DFT results

According to PBEsol, neutral H(i) in ordered AgSn0.5Ge0.5Br3 (space group #146) (supercell of 40 atoms) has a maximum host-atom displacement Δr_max of 1.671 Å.
According to r²SCAN, neutral Ba(i) in Ba3Zr2TiO9 (space group #164) (supercell of 30 atoms) has a maximum host-atom displacement Δr_max of 1.310 Å.
At the r²SCAN level, neutral O(i) in Mn3PtN (space group #115) (supercell of 40 atoms) shows a maximum host-atom displacement Δr_max of 0.230 Å.
According to r²SCAN, neutral H(i) in Hf4InN3 (space group #194) (supercell of 48 atoms) has a maximum host-atom displacement Δr_max of 0.142 Å.
According to r²SCAN, neutral Co(i) in Zr3CoPtNiAl3 (space group #143) (supercell of 27 atoms) has a maximum host-atom displacement Δr_max of 0.460 Å.
According to r²SCAN, neutral P(i) in GaAl6PAs6 (space group #160) (supercell of 42 atoms) has a maximum host-atom displacement Δr_max of 0.810 Å.
At the HSE06 level, neutral F(i) in InCrGaF6 (space group #5) (supercell of 27 atoms) shows a maximum host-atom displacement Δr_max of 1.274 Å.
At the r²SCAN level, neutral C(i) in Ba2Rh (space group #164) (supercell of 36 atoms) shows a maximum host-atom displacement Δr_max of 0.893 Å.
According to HSE06, neutral H(i) in β-BiF3 (supercell of 32 atoms) has a maximum host-atom displacement Δr_max of 1.012 Å.
At the r²SCAN level, a neutral O interstitial in BaPtBiO6 (space group P312) (27-atom cell) shows a maximum host-atom displacement Δr_max of 0.691 Å.
At the r²SCAN level, a neutral Hg interstitial in MgCd2Hg2Te5 (space group Cm) (30-atom cell) shows a maximum host-atom displacement Δr_max of 0.305 Å.
At the r²SCAN level, neutral Cu(i) in CaLaCuTe3 (space group #63) (supercell of 36 atoms) shows a maximum host-atom displacement Δr_max of 0.329 Å.
At the r²SCAN level, a neutral H interstitial in CsLiHgF6 (space group P312) (27-atom cell) shows a maximum host-atom displacement Δr_max of 2.512 Å.
At the PBEsol level, neutral Cu(i) in Cu3TeS3F (space group #160) (supercell of 32 atoms) shows a maximum host-atom displacement Δr_max of 1.993 Å.
At the r²SCAN level, neutral V(Te) in SrTe2 (space group #140) (supercell of 48 atoms) shows a maximum host-atom displacement Δr_max of 0.564 Å.
At the r²SCAN level, a neutral Te interstitial in Pt2Te3 (space group R-3c) (30-atom cell) shows a maximum host-atom displacement Δr_max of 0.226 Å.